DFT results

crystal	case	method	remark	C 1s XPS binding energy referred to the vacuum level of the surface before adsorption and calibrated to a single measured peak [eV]
(101) surface of α-cristobalite SiO<sub>2</sub> with a single-silanol density of 4.9 nm⁻²	C atom (in C3H8Si; bonded to 3 H and Si; one of 2 alike) of the adsorbed product of the step O-SiMe3* + H → O-SiMe2(CH2)* + H2 (earlier: SiMe3(NMe2) binds at O-H and loses NMe2 as HNMe2), 0.61 nm⁻² coverage	PBEsol ΔSCF on r2SCAN+rVV10 geometries	its lab check passed, but had no case like this; the product may have lower forms	289.76